Computed values

Within HSE06, the (100) Zn2TaN3 surface [Cmc2_1] (14.6 Å thick layer) is found to have a computed smallest direct gap of 3.703 eV.

Within PBEsol, the (100) YTi2Ir2 surface [I4/mmm] (6.3 Å thick layer) is found to have a work function of 3.99 eV.

the (010) Mg8Ag2In surface [Imm2] (7.1 Å thick layer) was studied in LDA (remark: doubtful: it includes the strain energy of another functional's geometry), where its surface energy equals 0.96 J/m².

A film with its surfaces parallel to the (100) planes of YIn6 (film thickness ~10 Å) was studied in HSE06, where its work function equals 3.93 eV.

CuAg3Sb4 [Cm] was studied in PBEsol, where its mean distance from Ag to its 9 nearest neighbours equals 2.919 Å and its mean distance from Cu to its 9 nearest neighbours equals 2.871 Å.

A Be(Fe) center in L21 MnFe2Si (Be doping level: 12.5%) was studied in PBEsol, where its lattice constant a equals 5.509 Å, its mean distance from the doped site to its 8 nearest neighbours equals 2.369 Å and its change in volume per atom equals -0.687 %.

Within LDA, a Zr(Fe) center in alpha-iron disilicide (1 out of 8) is found to have a density of states within about 0.4 eV of the Fermi level of 0.565 states/eV per atom, a spin polarisation near the Fermi level of 4.04 %, a net spin moment of the cell of 1.669 μB and a largest spin moment on one atom of 0.244 μB.

Pt8Sb [I4/mmm] was studied in PBEsol, where its density of states within about 0.2 eV of the Fermi level equals 1.038 states/eV per atom, its shear modulus (Hill average) equals 54.89 GPa, its Young's modulus (Hill average) equals 153.7 GPa, its elastic constant C11 equals 343.5 GPa, its elastic constant C12 equals 196.7 GPa and its elastic constant C13 equals 229.1 GPa.

the (101) CoAuSn4 surface [P4/mmm] (7.4 Å thick layer) was studied in PET-OMat-S (machine-learned potential), where its surface energy equals 0.41 J/m².

The (100) surface of HfO2 [Pbcn] (9.8 Å film) was studied in HSEsol+SOC, where its computed band gap equals 5.55 eV. In experiments on HfO2 (phase not stated), the band gap is 6.0 eV (gate dielectric).

Si substituting for N (site 1 of 4) in InAl3N4 [P21] (1 in 16) was studied in HSE06, where its lattice constant a equals 5.605 Å, its lattice constant b equals 5.279 Å, its lattice constant c equals 6.531 Å, its mean distance from the doped site to its 4 nearest neighbours equals 2.324 Å and its change in volume per atom equals 5.379 %.

the (100) BiAlO3 surface [Pnma] (10.8 Å thick layer) was studied in r2SCAN, where its electron affinity equals 2.98 eV.

Within PBEsol, the (110) chalcopyrite GaAlAs2 surface [I-42d] (6.0 Å thick layer) is found to have a computed smallest direct gap of 0.399 eV.

A film with its surfaces parallel to the (100) planes of Ni2InSn2 (~9 Å slab cut parallel to {100} of the tetragonal parent structure, with Sb occupying the outermost Sn sites) was studied in HSE06 (remark: doubtful), where its density of states within about 0.2 eV of the Fermi level equals 0.403 states/eV per atom.

A neutral Sc(Al) center in ScFe2Al4 [I4/mmm] (28-atom supercell) was studied in HISS, where its density of states within about 0.4 eV of the Fermi level equals 0.323 states/eV per atom, its spin polarisation near the Fermi level equals -13.33 %, its net spin moment of the cell equals 18.61 μB and its largest spin moment on one atom equals 2.848 μB.

A film with its surfaces parallel to the (11-20) planes of NiAuSnSb (roughly 10 angstroms thick, using the ordered phase's crystallographic axes) was studied in HSE06, where its work function equals 4.63 eV.